Computed values

* monoclinic ordered MoSe1.5Te0.5 (Pm): r2SCAN+D3(BJ) DOS near EF (about ±0.4 eV) 0.254 states/eV per atom
* trigonal Mo3S7SeV (P3m1): LDA magnetization M 0.0 μ_B/atom